Computed values

Crystal, Space group, Case, Functional, ΔHf [eV atom⁻¹]
Ba2CuAgSb2, "P-6m2, hexagonal", 1 + 1 superlattice, WC, -0.7